## Pb(OH)⁻ + OH channel of dissociative attachment to Pb(OH)2 in the gas phase
CCSD(T)//ωB97X-D3(BJ) results
remark: not checked against measurements
thermochemical threshold energy at 0 K: 2.65 eV

## W [Im-3m], S on W's site at the top of the slip by 1/2[11-1] on (112)
PBEsol on r2SCAN geometries results
remark: not checked against measurements; a lower structure may be missing
segregation energy (on the site nearest the fault plane, negative if bound): -1.724 eV